First-principles data

Cu2HgSiTe3Se [Cm] by r2SCAN+rVV10 → volume 26.2 Å³/atom
MnCoGa [I4mm] by DFT (r2SCAN) → ratio of the second-greatest to the greatest of the three principal plasma energies 0.97, share of sunlight that a flat surface absorbs 47 %, transmittance of daylight through a film 10 nm thick 26 %, plasmonic quality −ε1/ε2 at 633 nm 0.00, reflectance at 633 nm 41 %, contrast of the reflectance between polarisations at 633 nm 2 points
Zn₅In₂S₈ [P2] by DFT (r2SCAN) → bulk modulus 56 GPa
Pd₄AuBi [C2/m] by DFT (r2SCAN) → shear modulus 29 GPa, Young's modulus 82 GPa
grattarolaite (Fe₃O₃(PO₄)) [R3m] by Boltzmann equation in r2SCAN (remark: without scattering by spins) → ratio of the best direction's lattice thermal conductivity to the worst's at 300 K by the Boltzmann equation in r2SCAN 1.01, lattice thermal conductivity in r2SCAN at 300 K in the worst direction 4.36 W/(m K), mean lattice thermal conductivity at 300 K by the Boltzmann equation in r2SCAN 4.37 W/(m K)
B1 yttrium mononitride by DD-r2SCANH with spin-orbit coupling → excess of the least direct gap over the band gap by DD-r2SCANH 0.40 eV
PbSi₃O₈ [P3₂21] by G₀W₀@r2SCAN (with r2SCAN's spin-orbit coupling added) → calculated least direct gap by G0W0 with spin-orbit coupling 5.04 eV, calculated excess of the least direct gap over the band gap by G0W0 with spin-orbit coupling 0.00 eV
Mg2TaN2 [P-3m1] by r2SCAN+rVV10 → volume 12.4 Å³/atom
MgHg₂S₃ [Imm2], temperature: 600, bands: hse06, carriers: electrons, doping: 19 by phonons at Γ and the response to a field (r2SCAN+rVV10) → static permittivity, as AMSET was given it 14.0, polar phonon's effective energy 24 meV
V-phase Sc₂AlSi₂ (221) by r2SCAN+rVV10 → surface energy 1.63 J/m2
Mg₃ZnSe₄ [Pmn2₁] by G₀W₀@r2SCAN (with r2SCAN's spin-orbit coupling added) → calculated least direct gap by G0W0 with spin-orbit coupling 4.06 eV, calculated excess of the least direct gap over the band gap by G0W0 with spin-orbit coupling 0.00 eV
ScInO₃ [R-3] by full matrix elements in PBEsol, on HSE06's bands → electron mobility from full matrix elements 170 cm²/(V s), hole mobility from full matrix elements 7 cm²/(V s)